First-principles data

compound; symmetry; case; functional; result
GeSi2O6; C222; -0.8% isotropic strain within the (001) plane; DFT-r2SCAN; "distance from silicon to the furthest atom in its first coordination sphere 1.611 Å; ε_⊥ (normal to the (001) plane) 0.972 %"
Ni4PtRu2Mn; P4/mmm; -; DFT-r2SCAN; net spin moment 1.34 μB/atom
GaCd2LiS4; I-4; +4.5% biaxial (001) strain at constant perpendicular cell length; DFT-HSE06; average electron effective mass 0.22 m_e
C10H6O6; C2/c; -; DD-PBE0; calculated E_g 4.94 eV
WYO4; Cmmm; +1.5% isotropic strain within the (010) plane; DFT-PBEsol; "DOS near E_F (about ±0.2 eV) 0.404 states/eV per atom; elastic strain energy 8.389 meV/atom; mean in-plane stress σ_∥ (positive = tensile) 7.325 GPa"
HfAg3F7; Cm; +2.4% [100] uniaxial strain; DFT-r2SCAN; "elastic strain energy 0.865 meV/atom; stress along the uniaxial loading direction (positive for tension) 0.833 GPa"
W5Al2; R-3m; -; EAM (force field); bulk modulus 227 GPa
InCu3AuCo; P3m1; -; DFT-PBEsol; "DOS near E_F (about ±0.2 eV) 0.817 states/eV per atom; spin polarisation near the Fermi level -55.52 %; largest single-site spin moment (m_max) 1.347 μ_B"
In6Al2O; Fm-3m; -; PBEsol+SOC; DOS near E_F (about ±0.2 eV) 0.470 states/eV per atom
Al2B4N3As3; Amm2; constrained to the Ga2B4N3As3 lattice; HSE06+D3(BJ); average electron effective mass 0.46 m_e
TaNbCN; R-3m; -; TPSS; DOS near E_F (about ±0.2 eV) 0.275 states/eV per atom
FrK2AgAu2As2; C2/m; -; DFT-HSE06; calculated E_g 1.51 eV